Calculated properties

| Formula | Space group | Case | Theory | Remark | Effective mass of electrons [m₀] |
|---|---|---|---|---|---|
| monoclinic AlGaS3 | Cm | - | PBEsol+D3 | - | 0.58 |
| tetragonal GaIn2BAs4 | I-4 | +2% isotropic strain within the (100) plane | AM05 | - | 0.03 |
| monoclinic Sb2O5 | P21/c | +1.6% equibiaxial strain in (100), other strain components zero | GGA-PBEsol | doubtful: this method may have relaxed the cell to another structure than the given one | 0.20 |
| BaCaHf2O6 | Fm-3m | on the lattice of BaCaTi2O6 | r²SCAN | - | 0.45 |
| trigonal ordered Sn0.5Ge0.5O2 | P321 | at 2 gigapascals | r²SCAN | - | 0.42 |
| cubic Au3Y3Sb4 | I-43d | +2.4% isotropic strain within the (001) plane | GGA-PBEsol | - | 0.26 |
| YScInN3 | I4mm | +2% biaxial strain in the (100) plane, other dimensions held | GLLB-SC | - | 0.22 |
| orthorhombic SiSe2 | Ibam | -1.5% biaxial strain in the (001) plane | PBEsol+D3 | doubtful: it relaxed to a cell whose proportions differ from the given one's by over 8% | 0.45 |
| TiSi2O6 | C2 | +2% uniaxial strain along [010] | r²SCAN | doubtful | 5.52 |
| monoclinic ordered W0.25Mo0.75O3 | Pm | - | rVV10 | - | 0.96 |
| trigonal ordered ZnS0.5Se0.5 | P3m1 | +1% isotropic strain within the (0001) plane | LDA (VWN) | - | 0.11 |
| Ga2Al4PAs5 | P3m1 | - | SCAN | - | 0.12 |